First-principles data

At the r2SCAN level, Sc4As3S (Cmmm) shows an average DOS within approximately ±0.2 eV of the Fermi level of 0.232 states/eV per atom.